DFT results

Bi₄CdSe₇ (space group P3̄m1) / HSE06+D3 / formation energy: -0.46 eV/atom